[DD-RSH-CAM] Ba5SnTe6 (barium tin telluride) [C2/m, no. 12], In_{Sn} (remark: further charges may be stable): transition level above valence band (+1/-1) = 1.09 eV, transition level below conduction band (+1/-1) = 1.45 eV
[DFT (r2SCAN)] LiYbSb (lithium ytterbium antimonide) [Pnma, no. 62], isolated Si solute atom (remark: it replaces Sb): heat of solution at saturation = -0.22 eV, change of volume = -8.8 Å³ per solute atom
[r2SCAN+rVV10 with HSE06 band edges] rock-salt strontium monotelluride [Fm-3m, no. 225], Fe_{Sr}, Δμ at the growth limit of lowest defect ΔHf: formation energy with Fermi level in mid gap = 1.70 eV
[DFT (r2SCAN)] LiMgInMo3O12 [P-1, no. 2], (0 0 1) facet, top layer 3 O, then In, from the bulk band edges: ionization potential = 8.05 eV